formula & theory & remark & result \\
\hline
HfN on 14 monolayers of aluminum nitride on GaN at a strain of −2.4% with indium in channel monolayer 4 & LDA & planes in order from the GaN & two-dimensional carrier density n2D 41.2 10¹²/cm²; mean energy barrier height 1.54 eV; minimum nitride-plane buckling 0.58 Å; depth of the two-dimensional electron gas 7.59 Å; energy difference between subbands 1.11 eV \\
NbN on nitride planes Al·Al·Al·Al·Al·Al·In·Al·Al·Al·Al on GaN at +0% strain & PBE & planes in order from the GaN & two-dimensional carrier density n2D 8.35 10¹²/cm²; minimum nitride-plane buckling 0.58 Å; depth of the two-dimensional electron gas 14.3 Å; energy difference between subbands 0.331 eV \\
NbC/AlN/GaN heterostructure under −2.4% strain with an 11-monolayer barrier and In in channel monolayer 3 & LDA & planes in order from the GaN & two-dimensional carrier density n2D 17.7 10¹²/cm²; mean energy barrier height 2.29 eV; minimum nitride-plane buckling 0.59 Å; depth of the two-dimensional electron gas 5.63 Å; energy difference between subbands 1.21 eV \\